Calculated properties

We ran r2SCAN on Ti6Ga2C (P-62m) and found that its volume is 14.7 Å³ per atom.
When Ba₂CdF₆ (Immm, #71) is calculated with r²SCAN+rVV10, the volume is 17.1 Å³ per atom.